Relaxed structures from a DFT study of Ti on Al's site in a stack of amorphous Al2O3 between Mo(110) electrodes with 6.2 more O per nm²

They can include metastable forms and reference structures, such as a clean host or a free molecule. Learned potentials proposed many of the starting structures, and made any amorphous part.

A periodic cell (Al65Mo80O113Ti, net moment 0.9 μB), relaxed in r2SCAN:
259
Lattice="10.3305 0 0 -0.961 10.8722 0 -0.2995 -0.2662 28.168" pbc="T T T"
Mo 1.627 2.428 0.01
Mo 9.383 2.949 0.02
Mo 6.512 3.811 0.037
Mo 4.089 4.48 0.02
Mo 8.804 5.8 0.043
Mo 0.982 7.783 0.002
Mo 6.88 1.109 0.129
Mo 4.257 1.661 0.125
Mo 1.064 5.245 0.105
Mo 3.421 9.922 0.09
Mo 0.831 10.594 0.11
Mo 3.584 7.219 0.196
Mo -0.446 9.551 2.139
Mo 7.275 10.161 2.139
Mo 2.943 0.706 2.234
Mo 7.95 2.006 2.228
Mo 2.682 3.427 2.191
Mo 7.697 4.772 2.201
Mo 2.433 6.13 2.231
Mo -0.214 6.866 2.236
Mo 7.461 7.508 2.186
Mo 4.844 8.155 2.213
Mo 0.295 1.384 2.255
Mo 5.323 2.709 2.276
Mo 0.009 4.067 2.261
Mo 5.075 5.433 2.268
Mo 2.164 8.864 2.286
Mo 4.627 10.814 2.269
Mo 9.411 0.365 4.428
Mo 6.298 6.479 4.425
Mo 1.002 7.852 4.428
Mo 8.677 8.541 4.443
Mo 6.814 1.034 4.481
Mo 4.149 1.71 4.478
Mo 1.496 2.402 4.462
Mo 9.174 3.105 4.466
Mo 6.548 3.733 4.476
Mo 3.895 4.437 4.457
Mo 1.236 5.147 4.466
Mo 8.922 5.807 4.476
Mo 3.645 7.167 4.468
Mo 6.053 9.205 4.472
Mo 3.43 9.872 4.477
Mo 0.761 10.553 4.463
Mo 5.069 5.422 6.641
Mo 7.487 7.547 6.634
Mo -0.442 9.569 6.625
Mo 2.972 0.675 6.726
Mo 0.294 1.402 6.673
Mo 7.992 2.025 6.73
Mo 5.384 2.686 6.695
Mo 2.695 3.402 6.659
Mo 0.03 4.104 6.717
Mo 7.71 4.789 6.689
Mo 2.438 6.122 6.669
Mo -0.229 6.845 6.722
Mo 4.867 8.128 6.717
Mo 2.217 8.834 6.722
Mo 5.629 -0.063 6.799
Mo 7.248 10.233 6.755
Mo 8.822 5.955 8.773
Mo 6.153 6.223 8.802
Mo 0.979 7.976 8.812
Mo 9.679 0.474 8.883
Mo 4.211 1.635 8.868
Mo 1.58 2.369 8.905
Mo 9.217 3.312 8.911
Mo 6.642 3.598 8.941
Mo 3.948 4.272 8.861
Mo 1.345 5.121 8.862
Mo 8.772 8.743 8.904
Mo 0.903 10.543 8.894
Mo 6.051 8.822 8.955
Mo 3.546 9.714 8.982
Mo 3.576 7.112 9.071
Mo 6.868 1.105 9.168
O -0.305 4.988 10.132
O 7.475 7.436 10.056
O 7.099 10.355 10.149
O 2.637 1.145 10.227
O 1.728 6.674 10.236
O 5.018 0.365 10.28
O -0.045 2.169 10.282
O 2.323 3.856 10.256
O 4.593 5.715 10.258
O 4.538 8.513 10.539
O 6.52 4.227 10.972
Al 0.22 6.562 11.364
O 7.269 1.494 11.487
Al 3.716 0.4 11.622
Al 2.752 3.261 11.835
Al 7.579 7.284 11.833
Al 8.149 0.004 11.895
Al 5.276 5.174 11.851
Al -0.088 2.194 12.057
Al 7.289 3.109 12.085
O 8.909 6.23 12.131
O 0.431 8.233 12.086
O 4.011 2.079 12.205
O 9.866 0.475 12.255
O 5.907 6.814 12.313
O 8.011 8.954 12.308
Al 4.605 8.181 12.41
O 1.286 10.494 12.362
O 8.99 3.38 12.533
Al -0.406 9.822 12.468
O 3.657 4.638 12.617
O 3.683 9.953 12.643
O 0.874 5.525 12.681
O 3.06 7.342 12.704
Al 2.001 8.855 12.799
O 1.402 2.759 12.88
O 6.048 3.822 13.329
Al 9.556 4.928 13.343
Al 2.47 5.808 13.37
O 6.561 10.563 13.587
Al 4.68 2.645 13.745
Al 7.764 9.356 14.07
Al 4.77 10.472 14.13
O 5.044 8.609 14.165
O -0.819 9.647 14.275
O 5.609 1.36 14.383
O 8.142 5.36 14.395
O 1.733 8.661 14.513
Al 1.716 3.241 14.731
O 0.06 4.117 14.788
O 3.345 2.505 14.894
Al 6.763 4.341 14.923
O 2.244 5.111 14.993
O 7.42 7.938 14.985
O 7.972 3.052 15.419
O -0.194 6.971 15.398
Al 0.169 8.737 15.458
O 5.907 5.873 15.638
Al 8.397 6.604 15.565
O 3.686 10.487 15.64
Al 5.644 7.748 15.651
Al 2.843 9.013 15.841
Al 4.672 1.463 16.1
O 5.56 3.401 16.113
Al 0.8 5.604 16.07
O 0.901 2.312 16.157
Al 9.577 3.202 16.227
O 3.911 7.716 16.326
O 1.388 9.245 16.787
Al 7.104 2.635 16.919
O 6.398 9.202 16.881
O 9.251 9.195 16.988
O 6.184 1.122 17.142
O -0.439 4.746 17.133
Al 5.589 4.983 17.216
O 8.113 6.723 17.291
O 1.72 6.403 17.409
O 3.467 1.552 17.536
Al 1.723 1.724 17.56
O 8.773 2.171 17.588
Al 7.801 8.43 17.635
O 7.152 4.287 17.771
Al 3.586 6.729 17.756
O 3.865 4.85 17.878
Al 0.263 9.621 17.994
Al 5.675 10.478 17.97
O 5.436 6.641 18.082
Al 8.667 5.302 18.446
O 1.327 0.354 18.657
O 1.699 2.931 18.927
O 4.74 9.39 18.889
Al 1.161 6.805 19.046
Al 2.954 4.178 19.169
O 7.573 0.386 19.34
Al 8.445 1.982 19.312
O 2.916 7.508 19.287
O -0.508 6.432 19.437
O 7.599 8.286 19.436
O 0.317 8.64 19.471
Ti 3.431 1.171 19.601
Al 6.239 7 19.588
O 9.264 3.864 19.697
O 2.33 10.124 19.763
O 7.461 5.783 19.903
O 2.018 5.413 20.025
O 5.136 1.235 20.084
Al 3.614 9.022 20.133
O 7.113 2.866 20.174
Al 0.41 3.045 20.156
O 9.923 1.456 20.272
Al 9.121 7.848 20.371
O 3.803 3.356 20.53
Al 0.715 10.211 20.486
Al 6.526 0.267 20.831
O 4.914 6.74 20.762
Al 7.746 4.379 20.882
Al 3.127 6.523 20.944
Al 5.549 2.814 21.069
O -0.814 9.751 21.308
O 4.672 9.69 21.44
O 2.323 0.672 21.518
O 2.536 8.022 21.696
Al 9.548 0.463 21.763
O 1.126 3.45 21.77
O 6.105 4.426 21.839
O 6.998 10.484 21.927
Al 2.904 3.734 22.148
O 6.183 1.545 22.182
O 9.041 7.501 22.175
O 8.876 4.689 22.267
O 3.472 5.401 22.318
O 8.972 2.082 22.43
Al 5.304 5.938 22.422
Al 5.906 9.213 22.581
Al -0.339 3.448 22.814
O 6.239 7.498 22.755
Al 3.045 0.81 23.141
O 3.704 2.507 23.12
Al -0.982 9.132 23.137
Al 7.466 1.963 23.248
Al 8.917 6.109 23.288
O 0.046 0.129 23.369
Al 2.205 8.459 23.354
O 2.82 10.098 23.692
O 0.504 8.501 23.875
O 7.152 3.324 24.305
O 0.032 5.733 24.27
O 5.122 5.851 24.308
O 7.956 8.998 24.328
O 5.443 9.284 24.303
O 0.153 2.984 24.4
O 7.612 6.127 24.456
O 7.447 0.881 24.612
O 2.517 7.232 24.606
Al 6.648 7.684 24.603
Al 0.492 1.215 24.72
O 2.23 1.287 24.665
O 2.57 4.265 24.825
Al 6.44 4.785 25.049
Al 4.091 10.221 24.998
Al 3.551 2.625 25.131
Al 3.493 5.798 25.073
Al 0.687 7.205 25.213
O 4.867 1.098 25.254
Al 0.831 4.404 25.347
Al 7.459 10.465 25.28
Al 6.313 2.135 25.462
O 5.117 3.533 25.643
O 9.895 0.368 25.946
O 1.203 5.916 26.442
O 6.605 7.735 26.473
O -0.376 8.027 26.457
O 4.084 9.376 26.526
O 0.34 3.457 26.849
O 6.994 4.977 26.812
O 4.061 5.846 26.777
O 7.272 2.303 26.949
O 2.977 2.607 26.935
O 6.718 10.413 26.928
Mo 8.377 7.913 27.898
Mo 5.871 6.345 27.987
Mo 5.665 8.915 28.002
Mo 9.369 0.254 28.069

A periodic cell (Al65Mo80O113Ti, net moment 0.6 μB), relaxed in r2SCAN:
259
Lattice="10.3305 0 0 -0.961 10.8722 0 -0.2995 -0.2662 28.168" pbc="T T T"
Mo 1.637 2.44 0.016
Mo 9.395 2.963 0.029
Mo 6.524 3.823 0.045
Mo 4.102 4.5 0.021
Mo 8.813 5.815 0.04
Mo 0.987 7.796 0.001
Mo 6.895 1.112 0.127
Mo 4.27 1.669 0.119
Mo 1.073 5.263 0.111
Mo 3.436 9.927 0.077
Mo 0.842 10.603 0.106
Mo 3.591 7.23 0.194
Mo -0.44 9.557 2.138
Mo 7.281 10.164 2.141
Mo 2.952 0.708 2.228
Mo 7.956 2.01 2.228
Mo 2.691 3.432 2.189
Mo 7.704 4.775 2.201
Mo 2.439 6.136 2.23
Mo -0.211 6.873 2.234
Mo 7.466 7.513 2.183
Mo 4.85 8.161 2.209
Mo 0.304 1.389 2.258
Mo 5.329 2.712 2.273
Mo 0.016 4.072 2.261
Mo 5.081 5.439 2.268
Mo 2.168 8.869 2.281
Mo 4.633 10.818 2.264
Mo 9.413 0.364 4.426
Mo 6.299 6.479 4.423
Mo 1.004 7.852 4.423
Mo 8.677 8.541 4.441
Mo 6.815 1.033 4.479
Mo 4.149 1.71 4.474
Mo 1.497 2.401 4.459
Mo 9.175 3.105 4.465
Mo 6.549 3.732 4.473
Mo 3.896 4.437 4.454
Mo 1.238 5.147 4.463
Mo 8.922 5.807 4.473
Mo 3.646 7.167 4.464
Mo 6.054 9.205 4.468
Mo 3.431 9.872 4.472
Mo 0.763 10.551 4.46
Mo 5.063 5.418 6.635
Mo 7.482 7.54 6.629
Mo -0.443 9.562 6.618
Mo 2.969 0.67 6.72
Mo 0.289 1.394 6.669
Mo 7.989 2.018 6.725
Mo 5.377 2.682 6.689
Mo 2.689 3.397 6.655
Mo 0.025 4.097 6.712
Mo 7.706 4.782 6.684
Mo 2.434 6.117 6.664
Mo -0.233 6.837 6.716
Mo 4.865 8.123 6.711
Mo 2.215 8.827 6.717
Mo 5.626 -0.065 6.794
Mo 7.247 10.225 6.751
Mo 3.942 4.264 8.848
Mo 8.819 5.943 8.768
Mo 6.145 6.213 8.796
Mo 0.974 7.961 8.81
Mo 9.662 0.45 8.879
Mo 4.194 1.629 8.858
Mo 1.561 2.353 8.893
Mo 9.208 3.299 8.907
Mo 6.636 3.588 8.925
Mo 1.333 5.115 8.856
Mo 8.776 8.72 8.898
Mo 0.885 10.528 8.886
Mo 6.048 8.818 8.95
Mo 3.539 9.698 8.972
Mo 6.856 1.079 9.146
Mo 3.568 7.101 9.063
O -0.313 4.981 10.138
O 7.468 7.422 10.052
O 2.611 1.121 10.214
O 2.304 3.849 10.244
O 1.723 6.663 10.239
O 7.072 10.352 10.162
O 5.007 0.353 10.266
O -0.061 2.152 10.285
O 4.573 5.706 10.26
O 4.534 8.497 10.539
O 6.511 4.225 10.959
Al 0.209 6.537 11.359
O 7.247 1.486 11.515
Al 3.69 0.371 11.588
Al 2.712 3.245 11.816
Al 5.266 5.167 11.833
Al 7.571 7.261 11.821
Al 8.131 0.001 11.9
O 3.985 2.064 12.138
Al -0.105 2.174 12.055
Al 7.295 3.112 12.06
O 8.898 6.21 12.146
O 0.418 8.205 12.103
O 9.85 0.454 12.267
O 5.9 6.798 12.316
O 7.995 8.925 12.318
Al 4.593 8.158 12.392
O 1.274 10.471 12.367
O 8.983 3.37 12.54
Al -0.42 9.798 12.466
O 3.654 4.596 12.629
O 3.671 9.932 12.628
O 0.867 5.503 12.687
O 3.053 7.315 12.715
Al 1.986 8.83 12.8
O 1.382 2.739 12.883
O 6.054 3.833 13.313
Al 9.546 4.913 13.353
Al 2.46 5.78 13.379
Al 4.666 2.677 13.63
O 6.553 10.543 13.603
Al 7.752 9.321 14.069
Al 4.757 10.464 14.084
O 5.03 8.587 14.159
O 5.589 1.377 14.303
O -0.833 9.616 14.282
O 8.129 5.348 14.418
O 1.728 8.644 14.523
Al 1.694 3.223 14.739
O 3.353 2.523 14.812
O 0.039 4.09 14.797
Al 6.747 4.322 14.922
O 2.226 5.095 15.011
O 7.396 7.931 15.039
O 7.943 3.033 15.448
O -0.195 6.955 15.419
Al 0.167 8.725 15.467
O 5.867 5.841 15.649
Al 8.4 6.589 15.586
Al 5.613 7.696 15.627
O 3.691 10.502 15.593
Al 2.847 9.023 15.829
Al 4.632 1.537 15.918
O 5.531 3.372 16.109
Al 0.796 5.59 16.105
O 0.903 2.316 16.201
Al 9.566 3.18 16.24
O 3.907 7.723 16.347
O 1.4 9.295 16.794
Al 7.064 2.637 16.951
O 9.243 9.126 16.991
O 6.393 9.166 16.987
O -0.454 4.722 17.15
O 6.054 1.136 17.223
Al 5.564 4.973 17.238
O 3.409 1.506 17.311
O 8.095 6.664 17.31
O 1.71 6.418 17.437
Al 1.702 1.744 17.65
O 8.721 2.126 17.599
Al 7.808 8.36 17.674
O 7.106 4.251 17.805
Al 3.566 6.716 17.773
O 3.859 4.842 17.919
Al 5.771 10.499 17.945
Al 0.24 9.587 18.005
O 5.431 6.661 18.107
Al 8.681 5.271 18.491
O 1.218 0.333 18.628
Ti 4.277 0.545 18.746
O 4.325 9.795 18.668
O 1.674 3.004 18.921
Al 1.144 6.842 19.079
O 7.574 0.36 19.348
Al 8.476 1.987 19.345
Al 2.968 4.172 19.251
O 2.959 7.57 19.285
O -0.525 6.43 19.471
O 7.582 8.234 19.472
O 0.352 8.619 19.459
Al 6.276 6.89 19.624
O 9.267 3.818 19.705
O 7.465 5.681 19.905
O 2.266 10.28 19.904
O 2.037 5.479 20.044
O 5.131 1.348 20.079
Al 0.445 3.058 20.196
Al 3.47 9.056 20.206
O 9.963 1.45 20.303
O 7.142 2.792 20.281
Al 9.178 7.927 20.397
Al 0.617 10.607 20.442
O 3.831 3.521 20.647
O 4.935 6.674 20.761
Al 6.545 0.387 20.875
Al 7.756 4.333 20.945
Al 3.162 6.529 20.978
Al 5.485 2.848 21.127
O 4.793 9.665 21.24
O -0.839 9.791 21.271
O 2.636 8.077 21.7
Al 9.568 0.491 21.826
O 2.02 0.74 21.786
O 1.128 3.527 21.797
O 6.132 4.425 21.901
O 6.98 10.57 21.96
O 6.118 1.559 22.248
Al 2.908 3.785 22.218
O 9.074 7.531 22.185
O 8.896 4.715 22.281
O 8.976 2.116 22.448
O 3.47 5.472 22.413
Al 5.327 5.946 22.446
Al 5.929 9.209 22.522
O 6.286 7.498 22.697
Al -0.327 3.479 22.845
Al -0.98 9.146 23.146
Al 3.002 0.85 23.194
O 3.694 2.538 23.18
Al 7.465 1.947 23.265
Al 8.935 6.139 23.293
Al 2.225 8.514 23.357
O -0.068 0.113 23.468
O 2.847 10.149 23.674
O 0.523 8.539 23.871
O 5.383 9.239 24.216
O 7.184 3.318 24.325
O 0.052 5.758 24.272
O 5.167 5.926 24.338
O 7.934 8.985 24.331
O 0.169 3.001 24.421
O 7.628 6.136 24.451
O 7.436 0.859 24.629
O 2.528 7.276 24.607
Al 6.613 7.675 24.585
O 2.231 1.298 24.743
Al 0.499 1.236 24.755
O 2.581 4.3 24.831
Al 4.124 10.249 24.978
Al 3.563 2.65 25.15
Al 6.471 4.795 25.054
Al 3.508 5.839 25.06
Al 0.705 7.236 25.213
O 4.874 1.118 25.291
Al 7.525 10.482 25.275
Al 0.846 4.432 25.362
Al 6.321 2.149 25.478
O 5.133 3.562 25.628
O 9.925 0.392 25.998
O 1.211 5.946 26.447
O 6.596 7.739 26.464
O -0.367 8.053 26.451
O 4.117 9.409 26.512
O 7.009 4.986 26.816
O 4.065 5.862 26.772
O 2.993 2.641 26.95
O 0.355 3.475 26.858
O 6.75 10.412 26.922
O 7.285 2.314 26.958
Mo 8.381 7.921 27.889
Mo 5.875 6.357 27.981
Mo 5.674 8.927 27.992
Mo 9.375 0.26 28.09

A periodic cell (Al65Mo80O113Ti, net moment 0.7 μB), relaxed in r2SCAN:
259
Lattice="10.3305 0 0 -0.961 10.8722 0 -0.2995 -0.2662 28.168" pbc="T T T"
Mo 1.637 2.44 0.016
Mo 9.395 2.962 0.029
Mo 6.522 3.823 0.044
Mo 4.101 4.5 0.021
Mo 8.812 5.813 0.041
Mo 0.987 7.795 0.001
Mo 6.895 1.112 0.127
Mo 4.27 1.669 0.118
Mo 1.072 5.262 0.111
Mo 3.436 9.928 0.077
Mo 0.842 10.603 0.105
Mo 3.592 7.23 0.194
Mo -0.439 9.557 2.137
Mo 7.281 10.164 2.141
Mo 2.953 0.708 2.228
Mo 7.956 2.01 2.228
Mo 2.691 3.431 2.189
Mo 7.703 4.775 2.2
Mo 2.439 6.136 2.23
Mo -0.211 6.873 2.234
Mo 7.466 7.513 2.183
Mo 4.851 8.161 2.208
Mo 0.304 1.389 2.258
Mo 5.329 2.712 2.273
Mo 0.016 4.072 2.261
Mo 5.081 5.439 2.268
Mo 2.168 8.869 2.28
Mo 4.633 10.818 2.264
Mo 9.413 0.363 4.425
Mo 6.299 6.479 4.423
Mo 1.004 7.852 4.423
Mo 8.678 8.54 4.441
Mo 6.816 1.033 4.478
Mo 4.15 1.709 4.474
Mo 1.497 2.4 4.459
Mo 9.175 3.105 4.464
Mo 6.549 3.732 4.473
Mo 3.896 4.437 4.453
Mo 1.238 5.147 4.462
Mo 8.922 5.807 4.473
Mo 3.646 7.167 4.464
Mo 6.054 9.205 4.468
Mo 3.432 9.872 4.472
Mo 0.763 10.551 4.459
Mo 5.064 5.417 6.635
Mo 7.482 7.54 6.628
Mo -0.443 9.562 6.618
Mo 2.969 0.67 6.72
Mo 0.289 1.395 6.669
Mo 7.989 2.018 6.725
Mo 5.378 2.682 6.689
Mo 2.689 3.397 6.654
Mo 0.025 4.097 6.712
Mo 7.706 4.783 6.684
Mo 2.434 6.117 6.664
Mo -0.232 6.837 6.715
Mo 4.865 8.122 6.71
Mo 2.215 8.827 6.716
Mo 7.247 10.225 6.751
Mo 4.666 10.806 6.794
Mo 3.943 4.265 8.848
Mo 8.817 5.944 8.768
Mo 6.143 6.216 8.795
Mo 0.974 7.962 8.81
Mo 9.663 0.45 8.879
Mo 4.193 1.63 8.858
Mo 1.561 2.354 8.893
Mo 9.21 3.299 8.907
Mo 6.636 3.587 8.926
Mo 1.333 5.114 8.856
Mo 8.774 8.72 8.896
Mo 0.886 10.528 8.885
Mo 6.048 8.817 8.951
Mo 3.539 9.698 8.971
Mo 6.856 1.084 9.148
Mo 3.567 7.101 9.063
O -0.313 4.982 10.138
O 7.472 7.42 10.053
O 2.611 1.12 10.213
O 2.304 3.849 10.245
O 1.723 6.663 10.239
O 7.075 10.351 10.161
O 5.007 0.354 10.266
O -0.061 2.153 10.285
O 4.573 5.706 10.26
O 4.534 8.497 10.539
O 6.512 4.225 10.959
Al 0.21 6.536 11.358
O 7.25 1.484 11.513
Al 3.69 0.371 11.587
Al 2.711 3.245 11.816
Al 5.267 5.167 11.833
Al 7.572 7.261 11.822
Al 8.133 -0.002 11.9
O 3.985 2.064 12.137
Al -0.105 2.173 12.055
Al 7.295 3.111 12.06
O 8.899 6.209 12.147
O 0.418 8.204 12.102
O 9.852 0.453 12.266
O 5.901 6.798 12.316
O 7.997 8.925 12.319
Al 4.593 8.157 12.392
O 1.274 10.47 12.366
O 8.984 3.369 12.54
Al -0.419 9.797 12.466
O 3.655 4.596 12.63
O 3.671 9.932 12.627
O 0.867 5.502 12.687
O 3.053 7.315 12.715
Al 1.987 8.829 12.8
O 1.382 2.739 12.883
O 6.055 3.833 13.312
Al 9.546 4.912 13.353
Al 2.461 5.78 13.379
Al 4.666 2.677 13.63
O 6.554 10.543 13.602
Al 7.753 9.321 14.07
Al 4.757 10.464 14.083
O 5.03 8.588 14.159
O 5.59 1.378 14.302
O -0.833 9.617 14.283
O 8.129 5.348 14.419
O 1.728 8.645 14.523
Al 1.695 3.222 14.74
O 3.353 2.523 14.812
O 0.039 4.09 14.797
Al 6.747 4.322 14.923
O 2.226 5.095 15.012
O 7.395 7.931 15.039
O 7.943 3.033 15.448
O -0.194 6.955 15.419
Al 0.168 8.726 15.467
O 5.866 5.841 15.648
Al 8.401 6.589 15.586
Al 5.612 7.696 15.626
O 3.69 10.504 15.591
Al 2.847 9.024 15.83
Al 4.632 1.538 15.918
O 5.531 3.372 16.109
Al 0.797 5.59 16.105
O 0.903 2.316 16.201
Al 9.566 3.18 16.241
O 3.907 7.723 16.347
O 1.4 9.297 16.794
Al 7.065 2.637 16.951
O 9.244 9.126 16.992
O 6.393 9.168 16.987
O -0.454 4.723 17.15
O 6.056 1.135 17.22
Al 5.564 4.973 17.238
O 3.409 1.507 17.31
O 8.095 6.664 17.31
O 1.71 6.419 17.437
O 8.722 2.127 17.599
Al 1.703 1.744 17.65
Al 7.808 8.361 17.674
O 7.106 4.252 17.805
Al 3.566 6.717 17.774
O 3.859 4.843 17.919
Al 5.769 10.499 17.946
Al 0.24 9.588 18.006
O 5.431 6.662 18.108
Al 8.682 5.272 18.491
O 1.22 0.333 18.628
Ti 4.276 0.546 18.747
O 4.323 9.794 18.668
O 1.673 3.005 18.921
Al 1.145 6.843 19.079
O 7.575 0.359 19.347
Al 8.477 1.987 19.345
Al 2.969 4.172 19.251
O 2.958 7.569 19.285
O -0.524 6.431 19.471
O 7.582 8.234 19.473
O 0.353 8.621 19.46
Al 6.276 6.891 19.625
O 9.268 3.819 19.705
O 7.465 5.682 19.905
O 2.267 10.281 19.91
O 2.037 5.479 20.045
O 5.134 1.349 20.077
Al 0.446 3.058 20.196
Al 3.47 9.055 20.207
O 9.962 1.451 20.303
O 7.143 2.792 20.281
Al 9.178 7.928 20.398
Al 0.617 10.606 20.443
O 3.831 3.521 20.647
O 4.935 6.673 20.761
Al 6.545 0.387 20.875
Al 7.757 4.333 20.945
Al 3.162 6.528 20.979
Al 5.487 2.848 21.125
O 4.793 9.664 21.24
O -0.84 9.791 21.272
O 2.637 8.076 21.701
Al 9.569 0.491 21.827
O 2.014 0.741 21.788
O 1.129 3.528 21.797
O 6.133 4.425 21.901
O 6.98 10.571 21.961
O 6.117 1.559 22.248
Al 2.908 3.784 22.217
O 9.074 7.531 22.186
O 8.897 4.715 22.281
O 8.977 2.116 22.448
O 3.471 5.47 22.414
Al 5.327 5.946 22.446
Al 5.93 9.209 22.522
O 6.287 7.498 22.696
Al -0.326 3.48 22.845
Al -0.98 9.146 23.147
Al 3 0.85 23.194
O 3.693 2.537 23.181
Al 7.465 1.947 23.265
Al 8.936 6.139 23.294
Al 2.225 8.514 23.357
O -0.07 0.112 23.47
O 2.847 10.15 23.674
O 0.523 8.539 23.871
O 5.382 9.238 24.216
O 7.185 3.317 24.325
O 0.052 5.758 24.272
O 5.168 5.927 24.338
O 7.933 8.984 24.331
O 0.168 3.001 24.421
O 7.628 6.136 24.452
O 7.435 0.858 24.628
O 2.527 7.276 24.608
Al 6.612 7.674 24.584
O 2.23 1.298 24.744
Al 0.498 1.236 24.756
O 2.581 4.301 24.833
Al 4.125 10.249 24.978
Al 6.471 4.795 25.053
Al 3.509 5.839 25.059
Al 3.563 2.65 25.15
Al 0.704 7.237 25.213
O 4.874 1.118 25.293
Al 7.526 10.482 25.274
Al 0.846 4.433 25.362
Al 6.321 2.148 25.477
O 5.134 3.562 25.628
O 9.925 0.392 25.999
O 1.209 5.946 26.449
O 6.595 7.739 26.464
O -0.366 8.054 26.452
O 4.117 9.409 26.512
O 7.009 4.985 26.816
O 4.065 5.862 26.772
O 2.993 2.641 26.95
O 0.355 3.475 26.858
O 6.751 10.411 26.922
O 7.285 2.314 26.958
Mo 8.38 7.918 27.887
Mo 5.875 6.357 27.981
Mo 5.674 8.927 27.992
Mo 9.374 0.26 28.09
